Computed values

* La$_{2}$TcPt$_{3}$Si$_{4}$ (P$\bar{4}$m2, tetragonal): r2SCAN density of states at the Fermi energy including spin-orbit interaction 0.35 per eV per atom
* NaTiF4 (Pbcn): r²SCAN+U E$_{f}$ -3.50 eV per atom
* V6MnGe (Pm-3): r2SCAN unscreened plasma energy of the conduction electrons 3.08 eV, first (lowest) plasmon energy 21.45 eV, −ε′/ε″ (633 nm) 0.21, percentage of solar radiation absorbed by an opaque slab 34 %, T$_{vis}$ of a 10 nm film 16 %, average interband dielectric loss factor ε″ over the 800–2500 nm band 69
* C$_{6}$H$_{11}$Cl$_{2}$N$_{3}$O$_{10}$ (P$\bar{1}$, triclinic): r²SCAN+rVV10 conduction-band effective mass at 2° to the b direction 6.7 m_e
* Sr$_{3}$Cu$_{4}$Si$_{2}$ (C2/m, monoclinic): r2SCAN Sr 4d contribution to N(E$_{F}$) in states per eV per Sr atom 0.56, Cu 3d contribution to N(E$_{F}$) in states per eV per Cu atom 0.088, Si 3p contribution to N(E$_{F}$) in states per eV per Si atom 0.34
* LaY$_{2}$Mg$_{3}$Ir$_{2}$Pt (Amm2, orthorhombic): r2SCAN per-atom electron population of the occupied La(5d) states 2.5, occupied La 5d band center relative to the Fermi level -2.59 eV, per-atom electron population of the occupied La(4f) states 0.2, occupied La 4f band center relative to the Fermi level -1.89 eV, per-atom electron population of the occupied Y(4d) states 2.1, occupied Y 4d band center relative to the Fermi level -2.51 eV
* CsAgDyCl5 (C2/c): r²SCAN+rVV10 V/N 31.1 Å³/atom
* CmCO (C2/m, monoclinic): r2SCAN V$_{zz}$(C) -6.43 ×10²¹ V/m², (V$_{xx}$ − V$_{yy}$)/V$_{zz}$ at the C site 0.02, V$_{zz}$(O) -0.84 ×10²¹ V/m², (V$_{xx}$ − V$_{yy}$)/V$_{zz}$ at the O site 0.42, magnitude of e²qQ/h at the O site 0.523 MHz, highest NQR transition frequency for O 0.152 MHz
* FeCoIr$_{2}$ (P4/mmm, tetragonal): r2SCAN density of states at the Fermi energy including spin-orbit interaction 0.65 per eV per atom, cohesive energy E$_{c}$ including the spin-orbit interaction 5.56 eV per atom
* InCrBr$_{6}$ (C2, monoclinic): r²SCAN+U+rVV10 shifted to the HSE06 gap refractive index at 589 nm for light polarized nearly perpendicular to the ab plane 2.12, 589 nm refractive index along an indicatrix axis inclined at 24° to a 2.19, principal refractive index at 589 nm (24° from b) 2.19
* Ba3BiRuIrO9 (Cc): r2SCAN energy above the convex hull 11 meV/atom, cohesive energy per atom 5.12 eV per atom, ρ$_{calc}$ 7.78 g/cc, energy of formation including the spin-orbit interaction -1.938 eV per atom
* K$_{3}$AgU$_{3}$S$_{8}$ (R$\bar{3}$m, rhombohedral): r²SCAN+rVV10 local magnetic moment on U 1.91 μ_B